DFT results

Ta5Ge3 in I4/mcm, +1% strain along [110], no Poisson relaxation; DFT-PBE; average nearest-neighbor distance ⟨dNN⟩: 2.657 Å; shortest bond length from Ge to its first coordination sphere: 2.584 Å; distance from germanium to the furthest atom in its first coordination sphere: 3.025 Å
delafossite AuAlO2 in R-3m, at a pressure of 6 GPa; DFT-r2SCAN (remark: doubtful: the gap is so narrow that the bands may be crossed or inverted); calculated lowest direct band-gap energy E_dir: 0.996 eV
TaNbC2 in Imm2; MACE-MPA-0 (machine-learned potential); cell volume per atom: 11.7 Å³ per atom
L12 AgAu3 in Pm-3m; EAM (force field); VRH shear modulus G: 32.22 GPa; E_Hill: 90.43 GPa; single-crystal elastic constant C11: 179.2 GPa; single-crystal elastic constant C12: 144.5 GPa; single-crystal elastic constant C44: 48.72 GPa; νH: 0.403
Li3La in P4/mmm; DFT-PBE; ΔEf: 0.27 eV/atom
VTa2NbN4 in P3m1; rev-vdW-DF2; DOS within ~0.2 eV of EF: 0.364 states/eV per atom
ordered Ge0.5Si0.5O2 in Cc, biaxially strained by -2.4% in the (001) plane; HSE06@PBE; calculated lowest direct band-gap energy E_dir: 6.313 eV
SnSi2O6 in C2; GW (G0W0@PBEsol); calculated energy band gap: 6.10 eV
LiGaO2 in P4/mmm; SevenNet-l3i5+D3(BJ) (machine-learned potential); min. optical phonon freq. at Γ (imag. as negative): 102.5 cm⁻¹
LaIrGe3 in I4mm, in the LaFeGe3 lattice; DFT-PBEsol; ρ0 × λ (∥ c): 16.37 10⁻¹⁶ Ω m²
Hf2ZrS6 in R-3, biaxially strained by +2% in the (0001) plane; vdW-DF-cx; total energy per atom referenced to zero strain: 8.967 meV atom⁻¹; average in-plane stress (tensile positive): 3.221 GPa
MoNiGe4 in R-3m; WC (remark: doubtful: it includes the strain energy of another functional's geometry); ΔEf: 0.02 eV/atom
TaPI in P-6m2; r2SCAN+D3(BJ); cell volume per atom: 23.2 Å³ per atom
Mg2ZnAs2 in I4/mmm; DFT-PBEsol; cell volume per atom: 22.9 Å³ per atom
ordered Cd1.5Zn1.5As2 in P-42m; DFT-PBE (remark: doubtful); DOS within ~0.2 eV of EF: 0.208 states/eV per atom
Na12Au2CuAgO8 in Amm2; DFT-HSE06; calculated energy band gap: 2.95 eV